Within PBEsol+DMFT, Ti-site Sc (ScTi) in intermetallic TiMnPtAl (F-43m) (site fraction 1/8) is found to have a largest persistent d-electron local moment in the paramagnet of 0.476 μB and a largest equal-time local magnetic moment of any d shell of 1.811 μB.
Ti-site Rh (RhTi) in antiperovskite Ti₃InN (site fraction 1/24) was studied in PBEsol+DMFT, where its largest persistent d-electron local moment in the paramagnet equals 0.376 μB and its largest equal-time local magnetic moment of any d shell equals 1.649 μB.
Mo3VS4Se4 (Imm2) was studied in PBEsol+DMFT, where its largest persistent d-electron local moment in the paramagnet equals 0.296 μB and its largest equal-time local magnetic moment of any d shell equals 1.813 μB.
Within PBEsol+DMFT, Pt-site Y (YPt) in intermetallic Ti₃Pt (Pm-3n) (25% Y substitution) is found to have a largest persistent d-electron local moment in the paramagnet of 0.208 μB and a largest equal-time local magnetic moment of any d shell of 1.655 μB.
intermetallic TiCu₂Ag₆ (Immm) was studied in PBEsol+DMFT, where its largest persistent d-electron local moment in the paramagnet equals 0.964 μB, its largest equal-time local magnetic moment of any d shell equals 1.863 μB and its quasiparticle mass enhancement equals 1.528.
A neutral C vacancy defect (VC) in ScMnCo₂C (scandium manganese cobalt carbide) (P2/m) (simulation box of 30 atoms) was studied in PBEsol+DMFT, where its largest persistent d-electron local moment in the paramagnet equals 2.392 μB and its largest equal-time local magnetic moment of any d shell equals 2.860 μB.
Within PBEsol+DMFT, a (110) surface slab of intermetallic HfTiCu (~11 Å thick) is found to have a largest persistent d-electron local moment in the paramagnet of 0.527 μB, a largest equal-time local magnetic moment of any d shell of 1.750 μB and a quasiparticle mass enhancement of 1.190.
Within PBEsol+DMFT, neutral Hf on the Zr site (HfZr) (site 1 of 4) in Hf₃Zr₄TiN₈ (hafnium zirconium titanium nitride) (Cm) (simulation box of 48 atoms) is found to have a largest persistent d-electron local moment in the paramagnet of 0.115 μB and a largest equal-time local magnetic moment of any d shell of 1.421 μB.
A 2D sheet of YFeF₆ (yttrium iron fluoride) (C2/m) (number of layers: 1) was studied in PBEsol+DMFT, where its largest persistent d-electron local moment in the paramagnet equals 4.805 μB and its largest equal-time local magnetic moment of any d shell equals 4.824 μB.
Fe substituting for Al (next to 9 Al and 3 Mo) in MoAl5 (R-3c) (3.33% Fe) was studied in PBEsol+DMFT, where its largest persistent d-electron local moment in the paramagnet equals 1.936 μB and its largest equal-time local magnetic moment of any d shell equals 2.318 μB.
Within PBEsol+DMFT, YCuO₃ (yttrium copper oxide) (Pnma) is found to have a largest persistent d-electron local moment in the paramagnet of 0.000 μB and a largest equal-time local magnetic moment of any d shell of 0.839 μB.
V4MnIr5 (P4/mmm) was studied in PBEsol+DMFT, where its largest persistent d-electron local moment in the paramagnet equals 1.831 μB and its largest equal-time local magnetic moment of any d shell equals 2.655 μB.
Within PBEsol+DMFT, the (110) surface of Ta2WMn (P4/mmm) (4.4 Å film) is found to have a largest persistent d-electron local moment in the paramagnet of 1.048 μB, a largest equal-time local magnetic moment of any d shell of 2.238 μB and a quasiparticle mass enhancement of 1.478.
Within PBEsol+DMFT, intermetallic Fe₅Sn (P2/m) is found to have a largest persistent d-electron local moment in the paramagnet of 2.253 μB and a largest equal-time local magnetic moment of any d shell of 2.549 μB.
A (11-20)-oriented surface of intermetallic Ti₂Co₃Al₂ (R3m) (film thickness 4.1 Å) was studied in PBEsol+DMFT, where its largest persistent d-electron local moment in the paramagnet equals 1.047 μB, its largest equal-time local magnetic moment of any d shell equals 1.693 μB and its quasiparticle mass enhancement equals 2.497.
Ba-site Na (NaBa) in Ba₂Nb₅O₉ (barium niobium oxide) (P4/mmm) (site fraction 1/4) was studied in PBEsol+DMFT, where its largest persistent d-electron local moment in the paramagnet equals 0.151 μB and its largest equal-time local magnetic moment of any d shell equals 1.545 μB.